Simulation summary

r²SCAN+rVV10 predicts that monoclinic Sc6BiSb2Te3 [C2/m, monoclinic] has an interband part of Im ε(ω) at a photon energy of 3 eV of 10 and an interband part of Im ε(ω) at a photon energy of 5 eV of 7.8. r²SCAN gives tetragonal ScTaRu intermetallic [I4/mmm, tetragonal] an interband part of Im ε(ω) at a photon energy of 0.5 eV of 28, an interband part of Im ε(ω) at a photon energy of 0.75 eV of 23, an interband part of Im ε(ω) at a photon energy of 1 eV of 30, an interband part of Im ε(ω) at a photon energy of 1.25 eV of 26, an interband part of Im ε(ω) at a photon energy of 1.5 eV of 28 and an interband part of Im ε(ω) at a photon energy of 2 eV of 24. r²SCAN predicts that hexagonal Zr3Ni4Si2 (zirconium nickel silicide) [P-62m, hexagonal] has an interband part of Im ε(ω) at a photon energy of 3 eV of 17 and an interband part of Im ε(ω) at a photon energy of 5 eV of 8.5. r²SCAN+rVV10 predicts that Y4SnPSe2 [P2/m] has an interband part of Im ε(ω) at a photon energy of 3 eV of 8.6 and an interband part of Im ε(ω) at a photon energy of 5 eV of 7.2. r²SCAN predicts that cubic VCo2Cu intermetallic [Fm-3m, cubic] has an interband part of Im ε(ω) at a photon energy of 0.5 eV of 41, an interband part of Im ε(ω) at a photon energy of 0.75 eV of 37, an interband part of Im ε(ω) at a photon energy of 1 eV of 41, an interband part of Im ε(ω) at a photon energy of 1.25 eV of 35, an interband part of Im ε(ω) at a photon energy of 1.5 eV of 34 and an interband part of Im ε(ω) at a photon energy of 2 eV of 39. r²SCAN gives tetragonal ScAuAl2 intermetallic [P4/mmm, tetragonal] an interband part of Im ε(ω) at a photon energy of 0.5 eV of 20, an interband part of Im ε(ω) at a photon energy of 0.75 eV of 25, an interband part of Im ε(ω) at a photon energy of 1 eV of 37, an interband part of Im ε(ω) at a photon energy of 1.25 eV of 26, an interband part of Im ε(ω) at a photon energy of 1.5 eV of 23 and an interband part of Im ε(ω) at a photon energy of 2 eV of 17. r²SCAN gives tetragonal Gd2Ag intermetallic [I4/mmm, tetragonal] an interband part of Im ε(ω) at a photon energy of 0.5 eV of 30, an interband part of Im ε(ω) at a photon energy of 0.75 eV of 28, an interband part of Im ε(ω) at a photon energy of 1 eV of 27, an interband part of Im ε(ω) at a photon energy of 1.25 eV of 20, an interband part of Im ε(ω) at a photon energy of 1.5 eV of 18 and an interband part of Im ε(ω) at a photon energy of 2 eV of 17. r²SCAN predicts that rhombohedral BaAg2Au intermetallic [R3m, rhombohedral] has an interband part of Im ε(ω) at a photon energy of 3 eV of 6.7 and an interband part of Im ε(ω) at a photon energy of 5 eV of 5.0. r²SCAN+rVV10 predicts that tetragonal Ba2IrZnN (barium iridium zinc nitride) [P4/mmm, tetragonal] has an interband part of Im ε(ω) at a photon energy of 3 eV of 6.4 and an interband part of Im ε(ω) at a photon energy of 5 eV of 5.7. r²SCAN predicts that orthorhombic CoZnIn intermetallic [Pmmm, orthorhombic] has an interband part of Im ε(ω) at a photon energy of 0.5 eV of 20, an interband part of Im ε(ω) at a photon energy of 0.75 eV of 30, an interband part of Im ε(ω) at a photon energy of 1 eV of 46, an interband part of Im ε(ω) at a photon energy of 1.25 eV of 48, an interband part of Im ε(ω) at a photon energy of 1.5 eV of 39 and an interband part of Im ε(ω) at a photon energy of 2 eV of 19. r²SCAN predicts that CaAg10Al2 [Fmmm] has an interband part of Im ε(ω) at a photon energy of 0.5 eV of 120, an interband part of Im ε(ω) at a photon energy of 0.75 eV of 74, an interband part of Im ε(ω) at a photon energy of 1 eV of 48, an interband part of Im ε(ω) at a photon energy of 1.25 eV of 31, an interband part of Im ε(ω) at a photon energy of 1.5 eV of 23 and an interband part of Im ε(ω) at a photon energy of 2 eV of 11. r²SCAN predicts that tetragonal Zn11In intermetallic [I41/amd, tetragonal] has an interband part of Im ε(ω) at a photon energy of 3 eV of 10 and an interband part of Im ε(ω) at a photon energy of 5 eV of 1.7. r²SCAN predicts that tetragonal NbRh3In2 intermetallic [P4/mmm, tetragonal] has an interband part of Im ε(ω) at a photon energy of 3 eV of 13 and an interband part of Im ε(ω) at a photon energy of 5 eV of 10. r²SCAN gives rhombohedral BaPd2Au intermetallic [R-3m, rhombohedral] an interband part of Im ε(ω) at a photon energy of 3 eV of 12 and an interband part of Im ε(ω) at a photon energy of 5 eV of 6.3. r²SCAN predicts that WPt12Zn3 [P4/mmm] has an interband part of Im ε(ω) at a photon energy of 3 eV of 19 and an interband part of Im ε(ω) at a photon energy of 5 eV of 6.0. r²SCAN predicts that tetragonal CaAg12 intermetallic [I4/mmm, tetragonal] has an interband part of Im ε(ω) at a photon energy of 0.5 eV of 75, an interband part of Im ε(ω) at a photon energy of 0.75 eV of 59, an interband part of Im ε(ω) at a photon energy of 1 eV of 27, an interband part of Im ε(ω) at a photon energy of 1.25 eV of 12, an interband part of Im ε(ω) at a photon energy of 1.5 eV of 7.2 and an interband part of Im ε(ω) at a photon energy of 2 eV of 3.1. r²SCAN predicts that rhombohedral Sc4MgCuGa2 intermetallic [R-3m, rhombohedral] has an interband part of Im ε(ω) at a photon energy of 3 eV of 11 and an interband part of Im ε(ω) at a photon energy of 5 eV of 9.1. r²SCAN gives tetragonal BaPd4Si2 (barium palladium silicide) [P42/mnm, tetragonal] an interband part of Im ε(ω) at a photon energy of 0.5 eV of 53, an interband part of Im ε(ω) at a photon energy of 0.75 eV of 47, an interband part of Im ε(ω) at a photon energy of 1 eV of 25, an interband part of Im ε(ω) at a photon energy of 1.25 eV of 31, an interband part of Im ε(ω) at a photon energy of 1.5 eV of 24 and an interband part of Im ε(ω) at a photon energy of 2 eV of 14. r²SCAN predicts that orthorhombic Sc2NiSe (scandium nickel selenide) [Cmcm, orthorhombic] has an interband part of Im ε(ω) at a photon energy of 0.5 eV of 49, an interband part of Im ε(ω) at a photon energy of 0.75 eV of 20, an interband part of Im ε(ω) at a photon energy of 1 eV of 17, an interband part of Im ε(ω) at a photon energy of 1.25 eV of 13, an interband part of Im ε(ω) at a photon energy of 1.5 eV of 14 and an interband part of Im ε(ω) at a photon energy of 2 eV of 11. r²SCAN gives rhombohedral Li3Ni3Sn2 intermetallic [R3m, rhombohedral] an interband part of Im ε(ω) at a photon energy of 3 eV of 7.1 and an interband part of Im ε(ω) at a photon energy of 5 eV of 5.6. r²SCAN predicts that Hf4NiPd [P4/mcc] has an interband part of Im ε(ω) at a photon energy of 3 eV of 13 and an interband part of Im ε(ω) at a photon energy of 5 eV of 7.1. r²SCAN predicts that monoclinic LaAgC (lanthanum silver carbide) [C2/m, monoclinic] has an interband part of Im ε(ω) at a photon energy of 3 eV of 6.1 and an interband part of Im ε(ω) at a photon energy of 5 eV of 6.1. r²SCAN gives CaIn4 [C2/m] an interband part of Im ε(ω) at a photon energy of 0.5 eV of 47, an interband part of Im ε(ω) at a photon energy of 0.75 eV of 41, an interband part of Im ε(ω) at a photon energy of 1 eV of 42, an interband part of Im ε(ω) at a photon energy of 1.25 eV of 44, an interband part of Im ε(ω) at a photon energy of 1.5 eV of 38 and an interband part of Im ε(ω) at a photon energy of 2 eV of 35. r²SCAN predicts that tetragonal ZrTi2CuN (zirconium titanium copper nitride) [P4/mmm, tetragonal] has an interband part of Im ε(ω) at a photon energy of 3 eV of 12 and an interband part of Im ε(ω) at a photon energy of 5 eV of 8.2. r²SCAN+rVV10 gives tetragonal BaAu4SnSb2 (barium gold tin antimonide) [P4/mmm, tetragonal] an interband part of Im ε(ω) at a photon energy of 0.5 eV of 28, an interband part of Im ε(ω) at a photon energy of 0.75 eV of 36, an interband part of Im ε(ω) at a photon energy of 1 eV of 28, an interband part of Im ε(ω) at a photon energy of 1.25 eV of 27, an interband part of Im ε(ω) at a photon energy of 1.5 eV of 26 and an interband part of Im ε(ω) at a photon energy of 2 eV of 24. r²SCAN predicts that hexagonal Y2Pd3Al intermetallic [P63/mmc, hexagonal] has an interband part of Im ε(ω) at a photon energy of 3 eV of 9.7 and an interband part of Im ε(ω) at a photon energy of 5 eV of 6.9. r²SCAN gives tetragonal Sc5Ru4Pt intermetallic [P4/mmm, tetragonal] an interband part of Im ε(ω) at a photon energy of 3 eV of 13 and an interband part of Im ε(ω) at a photon energy of 5 eV of 12. r²SCAN gives cubic Sc6Ni16Ga7 intermetallic [Fm-3m, cubic] an interband part of Im ε(ω) at a photon energy of 0.5 eV of 105, an interband part of Im ε(ω) at a photon energy of 0.75 eV of 47, an interband part of Im ε(ω) at a photon energy of 1 eV of 25, an interband part of Im ε(ω) at a photon energy of 1.25 eV of 26, an interband part of Im ε(ω) at a photon energy of 1.5 eV of 26 and an interband part of Im ε(ω) at a photon energy of 2 eV of 16. r²SCAN gives hexagonal TaIrGa intermetallic [P-6m2, hexagonal] an interband part of Im ε(ω) at a photon energy of 0.5 eV of 19, an interband part of Im ε(ω) at a photon energy of 0.75 eV of 9.1, an interband part of Im ε(ω) at a photon energy of 1 eV of 3.3, an interband part of Im ε(ω) at a photon energy of 1.25 eV of 3.8, an interband part of Im ε(ω) at a photon energy of 1.5 eV of 8.7 and an interband part of Im ε(ω) at a photon energy of 2 eV of 10. r²SCAN gives Pd4Cu3Ag [P4/mmm] an interband part of Im ε(ω) at a photon energy of 3 eV of 9.7 and an interband part of Im ε(ω) at a photon energy of 5 eV of 5.4. r²SCAN predicts that tetragonal LiCa2Pt4Si3 (lithium calcium platinum silicide) [P-4m2, tetragonal] has an interband part of Im ε(ω) at a photon energy of 0.5 eV of 61, an interband part of Im ε(ω) at a photon energy of 0.75 eV of 45, an interband part of Im ε(ω) at a photon energy of 1 eV of 33, an interband part of Im ε(ω) at a photon energy of 1.25 eV of 26, an interband part of Im ε(ω) at a photon energy of 1.5 eV of 25 and an interband part of Im ε(ω) at a photon energy of 2 eV of 11. r²SCAN predicts that cubic Rb2CdPuO6 (rubidium cadmium plutonium oxide) [Fm-3m, cubic] has an interband part of Im ε(ω) at a photon energy of 3 eV of 5.8 and an interband part of Im ε(ω) at a photon energy of 5 eV of 8.0.